Simulation summary

Mn₆FeRh (P4/mmm) / DFT (r2SCAN) / shear modulus: 78 GPa / Young's modulus: 191 GPa
Mg₅VO₆ (C2/m) / DFT (r2SCAN) / volume: 9 Å³ per atom
Nd₂Mg (Cmcm) / r2SCAN+rVV10 / shear modulus: 20 GPa / Young's modulus: 52 GPa
Ca2Zr7O16 (R-3) / DFT (r2SCAN) / bulk modulus: 184 GPa
strontium orthovanadate (R-3m) / r2SCANh (remark: without LO-TO splitting) / top optical phonon: 917 cm⁻¹
Mg2Zr (C2/m) / DFT (r2SCAN) / density: 3.47 g/cm³ / energy above competing phases: 23 meV/atom / cohesive energy: 3.03 eV/atom / states at Fermi level: 0.64 per eV per atom
Y6N5F (C2/m) / r2SCAN with the coupling to phonons / Sommerfeld coefficient γ in r2SCAN: 7.75 mJ/(mol K²)
HfSBr (Pmmn) / r2SCAN, with a whole hole / cross-section at the first peak of the S K edge with a whole hole: 0.150 Mb / first peak of the S K edge with a whole hole: 2473.92 eV / first inflection of the S K edge with a whole hole: 2470.6 eV / tallest peak of the S K edge with a whole hole: 2473.9 eV
strontium pentafluoroaluminate (P2₁/c) / r2SCAN+rVV10 / density: 4.00 g/cm³ / energy above competing phases: -19 meV/atom / cohesive energy: 5.55 eV/atom
Sc₃InS₆ (R3) / AMSET without the carriers' screening of phonons (r2SCAN's bands fitted to HSE06's, with spin-orbit coupling) / mobility of electrons at 600 K by AMSET: 6 cm²/(V s) / peak power factor with electrons at 600 K by AMSET: 9.1 μW/(cm K²) / Seebeck coefficient with 10¹⁹ electrons per cm³ at 600 K by AMSET: -469 μV/K / peak figure of merit with electrons at 600 K for an assumed lattice: 0.43 / mobility of electrons at 600 K by AMSET along the second-best axis: 7 cm²/(V s) / rate at which polar phonons scatter electrons in the pure crystal at 600 K: 281.5 per ps
Hf3O3N2 (Cmcm), (023) surface / r2SCAN+rVV10 / surface energy: 1.5 J/m²
rock-salt strontium monoxide (Fm-3m) / DFT (r2SCAN) / electronic permittivity by r2SCAN: 3.52 [experiment: electronic permittivity = 3.31 (square of refractive index, labelled sodium D line)]